Computed values

Within r2SCAN+rVV10, a C atom (bonded to 2 N, and to 3 Ru of the surface) of intact adsorbed 1,3-dimethylimidazol-2-ylidene on adsorbate-free Ru(0001) (surface coverage 0.99 nm⁻²) is found to have a bond length C-N of 1.46 Å, a shortest bond length C-Ru (to the surface) of 2.12 Å, a longest bond length C-Ru (to the surface) of 2.35 Å and a height above the adsorbate-free surface's top heavy atom of 1.6 Å.
Within r2SCAN+rVV10, a C atom (bonded to 2 N, and to Si of the surface) of intact adsorbed 1,3-dimethylimidazol-2-ylidene on CH3-functionalized a-SiO2 with 4.1 Si-CH3 sites per nm² (surface coverage 0.69 nm⁻²) (remark: one small patch, and a learned potential made the glass) is found to have a bond length C-N of 1.36 Å, a bond length C-Si (to the surface) of 2.02 Å and a height above the adsorbate-free surface's top heavy atom of -1.8 Å.
Within HSE06 at r2SCAN's lattice, nitrogen at the oxygen position paired with carbon at the oxygen position (NO–CO) in beta-Ga2O3 [No. 12] (defect charge +3, O site with CN = 3, C1 point symmetry) (remark: the structure may be metastable in r2SCAN) is found to have a bond length C-N (at the defect) of 1.285 Å.
Within RPBE at r2SCAN's lattice, carbon at an interstitial site (C_{i}) in β-Si3N4 (charge state -2, C1 symmetry) is found to have a bond length C-N (at the defect) of 1.505 Å.
C on O's site next to N on O's site in monoclinic HfO2 [P21/c] (charge +1, at a 3-fold site of O, C1 symmetry) was studied in HSE06 at r2SCAN's lattice, where its bond length C-N (at the defect) equals 1.285 Å.
Within r2SCAN+rVV10, a C atom (bonded to N and 3 C; one of 2 alike) of gaseous bis(tert-butylimido)bis(dimethylamido)tungsten (W(NtBu)2(NMe2)2) (isolated gas-phase molecule) is found to have a bond length C-N of 1.44 Å and a bond length C-C of 1.53 Å.
Within r2SCAN+rVV10, a C atom (in C6H6N; bonded to N and 2 C) of the adsorbed product of the step OH* + aniline → NHPh* + H2O on (0001)-oriented α-Al2O3 with its surface hydroxylated to 15.3 bridging OH per nm² (surface coverage 0.73 nm⁻²) (remark: the product may have lower forms) is found to have a bond length C-N of 1.40 Å, a bond length C-C of 1.41 Å and a height above the adsorbate-free surface's top heavy atom of 1.6 Å.
Within r2SCAN+rVV10, a C atom (in C6H6N; bonded to N and 2 C, and to Co of the surface) of the adsorbed product of the step aniline → NHPh* + H* (aniline dissociates at a bond to H) on adsorbate-free Co(0001) (surface coverage 1.19 nm⁻²) (remark: the product may have lower forms) is found to have a bond length C-N of 1.39 Å, a bond length C-C of 1.44 Å, a bond length C-Co (to the surface) of 1.98 Å and a height above the adsorbate-free surface's top heavy atom of 2.0 Å.
A C atom (bonded to N and 2 C) of gaseous 4-methylamino-3-penten-2-one (Hacnac) (isolated gas-phase molecule) was studied in r2SCAN+rVV10, where its bond length C-N equals 1.34 Å, its shortest bond length C-C equals 1.38 Å and its longest bond length C-C equals 1.49 Å.
C on O's site next to N on O's site in HfZrO4 [Pc] (polar orthorhombic phase, Hf and Zr in alternate (001) planes, charge +1, at a 4-fold site of O, C1 symmetry) was studied in RPBE at r2SCAN's lattice, where its bond length C-N (at the defect) equals 1.325 Å.
A C atom (bonded to N and 2 C; one of 2 alike) of intact adsorbed benzotriazole on Mo(110), with half a layer of O in threefold hollows (2×1) (coverage 0.89 per nm²) was studied in r2SCAN+rVV10, where its bond length C-N equals 1.39 Å, its shortest bond length C-C equals 1.39 Å, its longest bond length C-C equals 1.41 Å and its height above the adsorbate-free surface's top heavy atom equals 1.9 Å.
Within r2SCAN+rVV10, a C atom (bonded to 2 N, and to Ti of the surface) of intact adsorbed 1,3-dimethylimidazol-2-ylidene on pristine TiN(100) (surface coverage 0.86 nm⁻²) is found to have a bond length C-N of 1.37 Å, a bond length C-Ti (to the surface) of 2.31 Å and a height above the adsorbate-free surface's top heavy atom of 2.3 Å.
Within DFT (r2SCAN), interstitial C in wurtzite AlN [P63mc] (charge +2, C3v symmetry) is found to have a bond length C-N (at the defect) of 1.186 Å and a net spin moment of 0 μB.